Computed values

## VFe<sub>3</sub> (No. 223)
PBEsol results
remark: doubtful
formation energy: -0.07 eV per atom